First-principles data

orthorhombic Ba-Pd-Cu compound Ba₂PdCu (space group Amm2) by AM05 => energy of formation -0.2 eV/atom
tetragonal Ag-Y-Sn compound AgYSn₂ (space group P4/mmm) by HSE06 => energy of formation -0.5 eV/atom
hexagonal titanium sulfide (Ti₂S) (space group P6₃/mmc) by PBEsol => energy of formation -1.1 eV/atom
rhombohedral HgZn₃S₂Te₂ (space group R3m) by PBEsol => energy of formation -0.4 eV/atom